Compound, Space group, Functional, Result
Ga4CdAs4S, "R3m, No. 160", r2SCAN meta-GGA, calculated band-gap energy 0.87 eV
Zr3S3SeTe2, "Cm, No. 8", r2SCAN+D3(BJ), formation enthalpy -1.39 eV per atom
SnGaNi, "F-43m, No. 216", DFT (PBEsol), K_0 104 GPa
InSc4YN6, "Pm, No. 6", r2SCAN meta-GGA, formation enthalpy -1.74 eV per atom